crystal	space group	theory	hull distance [meV/atom]	calculated density [g/cm³]
CuMnCl6	C2/m	r²SCAN+U+rVV10	70	2.96